aluminum nitride, interstitial oxygen atom, spin magnetic moments of 1 and 0 μB in charge states -1 and -2, respectively, metastable in charge state -2 / r²SCAN (remark: one charge is never the lowest (negative U)) / mass-weighted displacement ΔQ between charge states -1 and -2: 3.33 amu^½ Å / maximum atomic displacement between charge states -1 and -2: 0.62 Å
Ge(OH)₃-GeH₃/H2O etch reaction (germanium cluster model, Ge-Ge bond breaking, H₃PO₄-assisted, aqueous), with 3 extra explicit water molecules and 1 M etchant, via an associative route / ωB97M-V/SMD//B3LYP-D4 (remark: this method missed its lab check) / ΔE(IM3, adduct) relative to separated reactants: -14.6 kJ/mol / electronic energy of the fourth transition state relative to the separated reactants (Ge-Ge breaks and H transfer): 103.7 kJ/mol / electronic energy of the fourth intermediate relative to the separated reactants (with the bond broken and a new group on the center): 99.4 kJ/mol / electronic energy of the fifth transition state relative to the separated reactants (2 H transfers): 103.0 kJ/mol / relative electronic energy of the product complex (separated reactants set to zero): -31.8 kJ/mol
homogeneous gas reaction in which Nb(CH₃)₃F₂ and Al(CH₃)₃ swap ligands to yield Nb(CH₃)₄F and Al(CH₃)₂F / PBE0-D3(BJ)//ωB97X-D3(BJ) (remark: not checked against measurements) / enthalpy of the singlet transition state for step 2 of 2 relative to the separated reactants at 298 K: 11.4 kJ/mol
the gas-phase dissociative ionization e⁻ + YH(OiPr)2 → YH(OiPr) + OiPr⁺ (rearranged) + 2 e⁻ / PBE0-D3(BJ)//ωB97X-D3(BJ) (remark: not checked against measurements) / thermochemical threshold at 0 K: 10.42 eV